Simulation summary

Crystal	Space group	Functional	ΘD (elastic) [K]
BaAg2SnO4	I222, No. 23	hybrid DFT (HSE06)	219.0
In2PdNi	P4/mmm, No. 123	hybrid DFT (HSE06)	272.9
CsNa2Sc3Se6	Cm, No. 8	DFT (PBEsol)	246.3
ScInPbBr6	P312	DFT (PBEsol)	107.2
W2CoB2	Immm, No. 71	DFT (PBEsol)	598.3
Sc2SnP	Cmcm, No. 63	DFT (PBEsol)	383.9
HfZr2GeO8	C2/m, No. 12	DFT (PBEsol)	573.7
RbNa2AgSO	Pmn2_1, No. 31	SevenNet-l3i5 (machine-learned potential)	209.9
KCaP	P4/nmm, No. 129	DFT (PBEsol)	258.3
InGa3N3As	Cm, No. 8	SevenNet-l3i5 (machine-learned potential)	326.2
Y4GaSi3	Cm, No. 8	DFT (PBEsol)	431.9
K4H2ClBr	P2/m, No. 10	PBEsol+D3	219.8